Crystal; Symmetry; System; Functional; Thermoelectric power at 300 K and a carrier density of 1e+18 cm⁻³ [μV/K]; Thermoelectric power at 300 K and a carrier density of 1e+19 cm⁻³ [μV/K]; Thermoelectric power at 300 K and a carrier density of 1e+20 cm⁻³ [μV/K]; Thermoelectric power at 300 K and a carrier density of 1e+21 cm⁻³ [μV/K]
BaAsS2; No. 14; holes; HSE06+SOC; 649; 451; 253; 67